Simulation summary

orthorhombic Ta<sub>3</sub>TiC<sub>4</sub> [No. 65], neutral titanium on the tantalum site (site 2 of 2), simulation box of 32 atoms; GGA-PBEsol; density of states N(E) averaged over approximately E<sub>F</sub> ± 0.4 eV: 0.309 states/eV per atom
CoCl2 [C2/m]; rVV10; largest local magnetic moment (spin contribution): 2.475 μB [observed: CoCl2 (rhombohedral, R-3m): ordered moment = 3.1 μB (for Co, neutron diffraction)]
orthorhombic TiNbB<sub>2</sub> [No. 38], molybdenum substituting for niobium, substitution level 1/7; r²SCAN; density of states N(E) averaged over approximately E<sub>F</sub> ± 0.4 eV: 0.354 states/eV per atom
CrTaTe4 [Pmn21, No. 31]; rev-vdW-DF2; formation enthalpy: -0.22 eV atom⁻¹
rhombohedral TlGaGe<sub>2</sub>Te<sub>2</sub> [No. 160], neutral germanium on the thallium site, simulation box of 24 atoms; PBE+D3(BJ); mean outward relaxation of the nearest neighbours around the defect: -0.139 Å; max. displacement of host atoms: 0.199 Å
monoclinic Li<sub>4</sub>Cd<sub>2</sub>SiGeO<sub>8</sub> [No. 5]; revTPSS (remark: doubtful: it includes the strain energy of another functional's geometry); formation enthalpy: -1.93 eV atom⁻¹
C3Si3N8 [Pm], neutral N vacancy (site 4 of 8), 42-atom cell, from the pure elements; PBE+D4 (remark: doubtful: it includes the strain energy of another functional's geometry); E<sub>form</sub>: 2.18 eV
YScInN<sub>3</sub>, slab model of the (010) surface, around 7 Å in thickness, indices relative to the ordered structure's axes; HSE06; ionisation energy: 4.47 eV
orthorhombic PdAuSn<sub>8</sub>(010) slab [No. 21], thickness t = 17.3 Å; GGA-PBEsol; mean nearest-neighbour (NN) spacing: 2.776 Å; slab thickness between the outermost nuclei: 14.26 Å; min. internuclear distance: 2.733 Å
tetragonal CsAgF<sub>3</sub> [No. 140], barium substituting for cesium, substitution level 1/6; GGA-PBEsol; substitutional energy: -3.77 eV
GaAl4, (001) film, about 12 Å thick ({311} on the underlying cubic axes); optB88-vdW (remark: doubtful); density of states N(E) averaged over approximately E<sub>F</sub> ± 0.2 eV: 0.332 states/eV per atom
Pd2GeSi [P21/m], (010) surface, 3.5 Å film; GGA-PBE; work function Φ: 4.54 eV
orthorhombic Li<sub>2</sub>AgSb(100) slab [No. 63], thickness t = 4.0 Å; GGA-PBE; surface energy σ: 0.42 J m⁻²
EuCoPdAl9 [P-6m2], neutral Al vacancy (2-fold site), 24-atom cell; GGA-PBEsol; density of states N(E) averaged over approximately E<sub>F</sub> ± 0.4 eV: 0.528 states/eV per atom; spin polarisation of the electronic states near the Fermi level: 51.32 %; total spin magnetic moment of the cell: 13.86 μB; largest local magnetic moment (spin contribution): 6.590 μB
rhombohedral Zr<sub>3</sub>Ge<sub>3</sub>N<sub>8</sub> [No. 166], neutral zirconium-site vacancy (6-fold site), simulation box of 28 atoms; GGA-PBE; total spin magnetic moment of the cell: 3.996 μB; largest local magnetic moment (spin contribution): 0.563 μB
monoclinic Cs<sub>2</sub>TiBrI<sub>4</sub>Cl [No. 8]; LDA; average volume per atom: 35.2 Å3/atom